Simulation summary

With DFT-r2SCAN, we obtain for Ca3IrGa3 (C2/m) an ε2^inter(0.5 eV) of 46, an ε2^inter(0.75 eV) of 30, an ε2^inter(1 eV) of 21, an ε2^inter(1.25 eV) of 21, an ε2^inter(1.5 eV) of 21 and an ε2^inter(2 eV) of 14.
With DFT-r2SCAN, we obtain for Hf₈Si (I4/mmm) an ε2^inter(3 eV) of 14 and an ε2^inter(5 eV) of 9.9.
With DFT-r2SCAN, we obtain for Y₂PtSe (R-3m) an ε2^inter(3 eV) of 5.4 and an ε2^inter(5 eV) of 9.0.
With DFT-r2SCAN, we obtain for MnCo₂ (I4/mmm) an ε2^inter(0.5 eV) of 49, an ε2^inter(0.75 eV) of 37, an ε2^inter(1 eV) of 27, an ε2^inter(1.25 eV) of 23, an ε2^inter(1.5 eV) of 21 and an ε2^inter(2 eV) of 20.
With DFT-r2SCAN, we obtain for Mg₅Zn₂In₄ (Pbam) an ε2^inter(3 eV) of 7.3 and an ε2^inter(5 eV) of 1.3.
Calculations on Zn₂Ga₃Al₂ (Immm) with DFT-r2SCAN yield an ε2^inter(0.5 eV) of 118, an ε2^inter(0.75 eV) of 118, an ε2^inter(1 eV) of 85, an ε2^inter(1.25 eV) of 59, an ε2^inter(1.5 eV) of 54 and an ε2^inter(2 eV) of 33.
Calculations on SrAu₉Al₂ (I4₁/amd) with DFT-r2SCAN yield an ε2^inter(3 eV) of 5.5 and an ε2^inter(5 eV) of 4.3.
Calculations on Ag₂BeSnTe₄ (I-42m) with r2SCAN+rVV10 yield an ε2^inter(3 eV) of 7.5 and an ε2^inter(5 eV) of 10.